Computed values

According to HSE06, interstitial H near the interface of amorphous La2O3 on amorphous SiO2 (3.1 Å into the amorphous La2O3 from interface 1, bonded to 1 La + 1 O at charge +1, bonded to 3 La at charge -1) (remark: one site in one model; this method missed its lab check; includes rebonding) has a mass-weighted displacement ΔQ between charge states +1 and -1 of 23.9 amu^½ Å.